Simulation summary

formula; symmetry; theory; remark; isotropic aggregate V_S [km s⁻¹]; θ_D from elastic constants [K]
Ni₃PdIr₂Si₃; Amm2; PET-OMat-S (machine-learned potential); -; 2.639; 379.7
Hf4TiCrN6; Cmmm; PET-OMat-S (machine-learned potential); -; 3.554; 527.9
WMoBa₂O₈; I-4; PET-OMat-S (machine-learned potential); -; 2.058; 263.9
Al2Ga2Sb3Bi; Pmm2; DFT (PBEsol); -; 2.209; 236.6
Zn₂YLaCs₂Te₆; C2/m; PET-MAD-S 1.6 (machine-learned potential); -; 1.485; 146.0
AlGaIn₂AsP₃; Pmm2; PET-OMat-S (machine-learned potential); -; 2.907; 332.8
TiNiMnO₄; Imma; rigid-ion Morse (force field); not the ground state; 3.869; 575.6
Sn4S5TeSe2; Cm; PET-OMat-S (machine-learned potential); -; 2.107; 233.6
ZnMgSn₆O₈; P1; MACE-MPA-0 (machine-learned potential); -; 1.610; 199.9
HfGeO₄; Cmmm; DFT-LDA; -; 3.858; 580.9
Cd₆TeSSe₄; Cm; Stillinger-Weber (force field); -; 2.299; 250.1
Ga₂AlN₃; Cmc2₁; MACE-MPA-0 (machine-learned potential); -; 4.507; 661.9
Li₅Na₃Se₄; P-43m; DFT (PBE); -; 1.944; 233.6
Fe3NiO4; Pm-3m; SevenNet-l3i5 (machine-learned potential); -; 2.554; 392.9
Si₃Ge₅; P-43m; GFN1-xTB (tight binding); -; 3.068; 355.9
GaAlIn₂N₄; Pm; CHGNet 0.3.0 (machine-learned potential); -; 2.757; 389.2
Sr₃BaF₄Cl₄; I4mm; SevenNet-l3i5 (machine-learned potential); -; 2.224; 266.3
HfZrN2; P4/mmm; DFT (PBEsol); -; 3.921; 573.4
InAlFe₆C₂; Fm-3m; SevenNet-l3i5 (machine-learned potential); -; 3.055; 460.1
Ga₃In₃TeSe₅; Pm; SevenNet-l3i5 (machine-learned potential); -; 1.800; 203.8
Sn₄S₆TeSe; R3m; MACE-MPA-0+D3(BJ) (machine-learned potential); -; 2.256; 258.1
ScY₂Sb₃; Immm; MACE-MPA-0 (machine-learned potential); -; 2.526; 273.1
Pd₄SiGe₃; Pm; PET-MAD-S 1.6 (machine-learned potential); -; 2.422; 321.4
ScTh₃As₄; Pm-3m; PET-MAD-S 1.6 (machine-learned potential); -; 2.585; 288.7
Al₃InP₂Sb₂; Pmm2; PET-MAD-S 1.6 (machine-learned potential); -; 2.797; 313.4
RbK₃SeS₄; R3m; MACE-MPA-0 (machine-learned potential); -; 1.693; 175.6
Co₄Ti₄SbAs₃; P-43m; DFT (PBEsol); -; 3.569; 482.4
Sn₃Zr₂HfN₈; C2/m; PET-OMat-S (machine-learned potential); -; 3.565; 494.0
Ge₃C; P-4m2; GFN1-xTB (tight binding); -; 2.986; 376.5
Ba4ZrTiSn2O12; I4/mmm; SevenNet-l3i5 (machine-learned potential); -; 3.774; 512.0
Y2Al5In; I4/mmm; PET-MAD-S 1.6 (machine-learned potential); -; 3.469; 419.3
Na4RuIrO6; C2; MACE-MPA-0 (machine-learned potential); -; 2.826; 411.7